* wurtzite GaN in P63mc, Ag on Ga's site, charge +1, spin 3/2, about C3v symmetry, nucleus: Ga with 4 N at 1.94 to 1.95 Å, 3.23 Å from the atom with the most spin, mean of 3 alike: PBEsol on HSE06 geometries ⁶⁹Ga quadrupole coupling constant 8.85 MHz, atomic spin population (Voronoi partitioning) 0.003 electrons